Calculated properties

crystal	symmetry	case	functional	remark	result
TaNbCuNi	P4mm	-	rSCAN	-	density of states within about 0.2 eV of the Fermi level 0.574 states/eV per atom; mean Fermi velocity 3.272 10⁵ m/s
AlTiZnGa	Pmmm, orthorhombic	-	HSEsol	-	density of states within about 0.2 eV of the Fermi level 0.226 states/eV per atom; mean Fermi velocity 8.251 10⁵ m/s
NaCO3	R-3c, rhombohedral	-	DFT (LDA)	doubtful: the average over energy may be far from the value at the Fermi level itself, and can even change the other way	density of states within about 0.2 eV of the Fermi level 0.821 states/eV per atom
Sc3Pd2Zn3Si	P-62m	-	DFT (r2SCAN)	doubtful	density of states within about 0.2 eV of the Fermi level 0.456 states/eV per atom
LaCaSi4	I-4m2	on the lattice of SrCaSi4	DFT (LDA)	-	density of states within about 0.2 eV of the Fermi level 0.409 states/eV per atom
RhNi	P4/mmm, tetragonal	-	WC	-	density of states within about 0.2 eV of the Fermi level 1.632 states/eV per atom; mean Fermi velocity 3.175 10⁵ m/s
Zr3Cu4Si2	P-62m, hexagonal	in the unit cell of Zr3Cu4Ge2	hybrid DFT (HSE06)	-	density of states within about 0.2 eV of the Fermi level 0.312 states/eV per atom
HfIr	Pmma, orthorhombic	-	DFT-PBEsol	-	density of states within about 0.2 eV of the Fermi level 0.615 states/eV per atom; mean Fermi velocity 5.801 10⁵ m/s
V2NiSi2	P4/mbm, tetragonal	in the unit cell of Ti2NiSi2	hybrid DFT (HSE06)	-	density of states within about 0.2 eV of the Fermi level 0.511 states/eV per atom
Ta2GaGe	R3m, rhombohedral	-	DFT-PBEsol	-	density of states within about 0.2 eV of the Fermi level 0.586 states/eV per atom; mean Fermi velocity 5.142 10⁵ m/s
YScCuAg	P4mm	-	TPSS	-	density of states within about 0.2 eV of the Fermi level 0.742 states/eV per atom; mean Fermi velocity 3.834 10⁵ m/s
InBPSb	R3m, rhombohedral	-	MS2	-	density of states within about 0.2 eV of the Fermi level 0.217 states/eV per atom
Si7C	P-4m2, tetragonal	-	SCAN	doubtful: the average over energy may be far from the value at the Fermi level itself, and can even change the other way	density of states within about 0.2 eV of the Fermi level 0.025 states/eV per atom
PdGeTe4	P2/m, monoclinic	-	optPBE-vdW	-	density of states within about 0.2 eV of the Fermi level 0.550 states/eV per atom
Pt2CuZn	P4/mmm	-	DFT (LDA)	-	density of states within about 0.2 eV of the Fermi level 0.480 states/eV per atom; mean Fermi velocity 5.565 10⁵ m/s
CuSiP2	P-4m2, tetragonal	-	DFT (LDA)	-	density of states within about 0.2 eV of the Fermi level 0.323 states/eV per atom; mean Fermi velocity 5.163 10⁵ m/s; shear modulus (Hill average) 42.27 GPa; Young's modulus (Hill average) 112.4 GPa; elastic constant C11 149.9 GPa; elastic constant C12 76.31 GPa